Task: estimate the r²SCAN-D4//ωB97X-D3(BJ) result for dissociative ionization of gaseous C₂F₅CH₂OH into CF₃CFCH₂OH + F⁺ + 2 e⁻ by electron impact (parent molecule: 2,2,3,3,3-pentafluoro-1-propanol).
Answer: reaction threshold energy from thermochemistry at 0 K 22.40 eV